Within r2SCAN, Sr2MgRh4Sb3 (space group P-4m2) is found to have a density of states at the Fermi level with spin-orbit coupling of 0.64 per eV per atom.

Y8C4Bi (space group C2/m) was studied in r2SCAN, where its density of states at the Fermi level with spin-orbit coupling equals 0.43 per eV per atom.

Np2Rh3Ir3 (space group Pmmm) was studied in r2SCAN, where its density of states at the Fermi level with spin-orbit coupling equals 1.40 per eV per atom.

Ba2Ir2Sn2N (space group C2/m) was studied in r2SCAN, where its density of states at the Fermi level with spin-orbit coupling equals 0.55 per eV per atom.

Within r2SCAN, NiPd6Au5 (space group Immm) is found to have a density of states at the Fermi level with spin-orbit coupling of 0.56 per eV per atom.

KCuZrTe2Se (space group Cmcm) was studied in r²SCAN+rVV10, where its density of states at the Fermi level with spin-orbit coupling equals 0.03 per eV per atom.

Y3Ag2Au (space group P4/mmm) was studied in r2SCAN, where its density of states at the Fermi level with spin-orbit coupling equals 0.53 per eV per atom.

AgBiO(AsO4) (space group C2/c) was studied in r2SCAN, where its density of states at the Fermi level with spin-orbit coupling equals 0.17 per eV per atom.

Within r2SCAN, NbRuPt (space group Cmcm) is found to have a density of states at the Fermi level with spin-orbit coupling of 0.90 per eV per atom and a binding energy per atom relative to free atoms (SOC included) of 6.32 eV per atom.

Within r2SCAN, HfVAl (space group Cmcm) is found to have a density of states at the Fermi level with spin-orbit coupling of 0.56 per eV per atom and a binding energy per atom relative to free atoms (SOC included) of 5.03 eV per atom.

Within r2SCAN, La2TiIr3Si4 (space group P-4m2) is found to have a density of states at the Fermi level with spin-orbit coupling of 0.65 per eV per atom and a binding energy per atom relative to free atoms (SOC included) of 6.00 eV per atom.

Y4RhTe3 (space group P2/c) was studied in r²SCAN+rVV10, where its density of states at the Fermi level with spin-orbit coupling equals 0.56 per eV per atom.

Ca2AuGa7 (space group P-4m2) was studied in r2SCAN, where its density of states at the Fermi level with spin-orbit coupling equals 0.21 per eV per atom.

NpNiSi3 (space group I4mm) was studied in r2SCAN, where its density of states at the Fermi level with spin-orbit coupling equals 0.32 per eV per atom.

Sc4Co3Au (space group P4/mmm) was studied in r2SCAN, where its density of states at the Fermi level with spin-orbit coupling equals 0.38 per eV per atom.

Within r2SCAN, Y3HfAs4 (space group Cmmm) is found to have a density of states at the Fermi level with spin-orbit coupling of 0.21 per eV per atom.

Within r2SCAN, La2Ir3PtAs4 (space group P-4m2) is found to have a density of states at the Fermi level with spin-orbit coupling of 0.53 per eV per atom.

RhTeS (space group P2_1/c) was studied in r2SCAN, where its density of states at the Fermi level with spin-orbit coupling equals 0.67 per eV per atom.

Within r2SCAN, LaNi2BiAs (space group P4/nmm) is found to have a density of states at the Fermi level with spin-orbit coupling of 0.40 per eV per atom.

Mn2Co3IrAl2 (space group P-4m2) was studied in r2SCAN, where its density of states at the Fermi level with spin-orbit coupling equals 0.42 per eV per atom and its binding energy per atom relative to free atoms (SOC included) equals 4.70 eV per atom.

Within r²SCAN+rVV10, PaH2I2 (space group R-3m) is found to have a density of states at the Fermi level with spin-orbit coupling of 0.17 per eV per atom.

SrIr2GaSn (space group P4/nmm) was studied in r2SCAN, where its density of states at the Fermi level with spin-orbit coupling equals 0.41 per eV per atom.

SrPt3ZnB (space group P6/mmm) was studied in r2SCAN, where its density of states at the Fermi level with spin-orbit coupling equals 0.30 per eV per atom.

Within r2SCAN, Y20Sn12C (space group P2/m) is found to have a density of states at the Fermi level with spin-orbit coupling of 0.50 per eV per atom.

Within r2SCAN, WPt12Ga3 (space group P4/mmm) is found to have a density of states at the Fermi level with spin-orbit coupling of 0.47 per eV per atom.

K2Pd3Tl (space group R-3m) was studied in r2SCAN, where its density of states at the Fermi level with spin-orbit coupling equals 0.28 per eV per atom.

Ca2AuSn (space group P4/mmm) was studied in r2SCAN, where its density of states at the Fermi level with spin-orbit coupling equals 0.36 per eV per atom.

Rb3Pu3TaSe8 (space group R-3m) was studied in r²SCAN+rVV10, where its density of states at the Fermi level with spin-orbit coupling equals 0.36 per eV per atom.

Within r2SCAN, FeIr2Cu (space group C2/m) is found to have a density of states at the Fermi level with spin-orbit coupling of 0.69 per eV per atom and a binding energy per atom relative to free atoms (SOC included) of 5.36 eV per atom.

Within r2SCAN, La2IrAuC (space group P4/mmm) is found to have a density of states at the Fermi level with spin-orbit coupling of 0.42 per eV per atom.

Nb8V2W (space group C2/m) was studied in r2SCAN, where its density of states at the Fermi level with spin-orbit coupling equals 1.06 per eV per atom and its binding energy per atom relative to free atoms (SOC included) equals 6.13 eV per atom.

Within r2SCAN, La2RhAuZn (space group P2_1/m) is found to have a density of states at the Fermi level with spin-orbit coupling of 0.58 per eV per atom.